First-principles data

When a surface Mo atom (bonded to O and 10 Mo, and to Cl of the adsorbate; 1.1 Å below the adsorbate-free surface's top heavy atom; one of 2 alike) beside adsorbed atomic Cl on Mo(110)-(2×1) with 0.5 ML of O in threefold hollow sites (θ = 0.89 nm⁻²) is calculated with PBEsol ΔSCF on r2SCAN+rVV10 geometries, the BE(Mo 3d5/2) relative to the Fermi edge with single-line experimental calibration is 228.04 eV and the XPS chemical shift of Mo 3d5/2 from the substrate component is 0.15 eV.